Simulation summary

When CdHf₂ (I4/mmm) is calculated with r²SCAN, the net magnetic moment μ is 0.00 Bohr magnetons per atom. When ordered Ga₀.₅Al₀.₅Cl₂ (I4₁/a) is calculated with r2SCAN+rVV10, the ΔHf is -1.51 eV atom⁻¹. We ran r²SCAN on YbHCl (P4/nmm) and found that its highest Γ-point phonon frequency without LO–TO splitting is 1049 1/cm, its frequency ω of the phonon with the highest infrared intensity is 868 1/cm, its ratio of strongest-line to total infrared intensity (I_max/I_tot) is 63 %, its maximum IR mode intensity is 1334 km/mol per formula unit and its total integrated infrared absorption intensity per unit volume is 43.41 km/mol per Å³. We ran r2SCAN+rVV10, for the best-conducting or the mean polarisation on Li2PdPt (Pnma) (wavelength: 633, thickness: 10) and found that its energy of the first plasmon for the polarisation of highest conductivity or averaged over polarisations is 9.00 eV.